Formula; Case; Functional; Remark; Core-level C 1s binding-energy shift (relative to C bonded to 3 H and C in gaseous SiH2(NEt2)2) [eV]
amorphous SiO2 with 4.1 OH groups/nm²; "C atom (in C2H8NSi; bonded to 3 H and C) of the adsorbed product of the step O-SiH2(NEt2)* → O-SiH2(NHEt)* + CH2=CH2 (earlier: SiH2(NEt2)2 binds at O-H and loses NEt2 as HNEt2), areal coverage of 0.69 per square nanometer"; PBEsol ΔSCF on r2SCAN+rVV10 geometries; "not checked against measurements; one small patch, and a learned potential made the glass; the surface is metastable, as it has a lower form; the product may have lower forms"; -0.12